Simulation summary

- amorphous SiO2 with 4.1 OH per nm², reaction O-H* + Ru(EtCp)2 → O-Ru(EtCp)* + EtCpH (Ru(EtCp)2 = bis(ethylcyclopentadienyl)ruthenium) at a full inhibitor layer of butyl(dimethylamino)dimethylsilane (bound by SiMe2(nBu)(NMe2) + H* → SiC6H15* + C2H7N; 2.1 per nm²), 1.45 nm² cell, gas at 10 Pa: transition-state theory on HSE06-D3(BJ)//r2SCAN+rVV10 (remark: not checked against measurements; an unconfirmed saddle; one patch of a glass that a learned potential made; the slab has a lower form; with estimated vibrations) Arrhenius activation energy referenced to the adsorbed state at 250 °C 2.92 eV, lg(k/s⁻¹) for the reaction starting from the adsorbed state, 250 °C -17.0, log10 of the back-reaction rate constant in s⁻¹ at 250 °C 8.0, log10 of the reaction probability at 250 °C -28.9